[r2SCAN+rVV10] SnSeS4 (space group P2/m, #10): average distance from the Se site to its 6 nearest neighbors = 2.534 Å
[PBEsol] PdPt3Se4 (space group C2/m, #12): average distance from the Se site to its 6 nearest neighbors = 2.672 Å